First-principles data

ZrGeSb [P4/nmm], (101) surface, 13.8 Å film | optB86b-vdW | WF 4.66 eV
RuIr [P4/mmm], (110) surface, 7.7 Å film | DFT-PBE | WF 5.25 eV
Ba-Sn compound Ba2Sn [#62], (010) facet, thickness t = 8.5 Å | DFT-PBE | WF 2.63 eV
copper monoxide (CuO), (101) film, ~8 Å thick | DFT-PBEsol | WF 5.40 eV
Li2ZnSi3 (lithium zinc silicide) [#156], (11-20) facet, thickness t = 6.1 Å | DFT-PBEsol | WF 4.23 eV
PdNiSi2 (palladium nickel silicide) [#4], (100) facet, thickness t = 13.5 Å | DFT-PBEsol | WF 4.93 eV
TaCu [R-3m], (11-20) surface, 8.3 Å film | RPBE | WF 3.55 eV
tantalum(III) nitride (TaN) [#194], (10-10) facet, thickness t = 12.5 Å | DFT-PBEsol | WF 4.49 eV; vs experiment: TaN (phase not stated): work function = 4.3 eV (film, approximate, gate metal)